{"compound": "Na3Ag3Zn2NiO6", "space_group": "P31m, #157", "method": "r2SCAN", "computed band-gap energy [eV]": 0.00}
{"compound": "In3NbP2Cl2", "space_group": "Fmm2, #42", "method": "MS2", "computed band-gap energy [eV]": 0.00}